formula; symmetry; method; pressure coefficient of the highest zone-center phonon frequency [cm⁻¹ per GPa]; Gruneisen parameter of the highest-frequency Gamma-point phonon; pressure coefficient of the highest-frequency Raman mode [cm⁻¹ per GPa]; minimum Grüneisen parameter of zone-center modes above 50 cm⁻¹; bulk modulus under hydrostatic pressure [GPa]; highest zone-centre vibrational wavenumber excluding the longitudinal-optical (LO) shift [cm^-1]
CaPbBi₂Mn₄Al₂O₁₆; Pm; r²SCAN+U+rVV10; 2.94; 0.41; 2.94; -0.14; 101; 724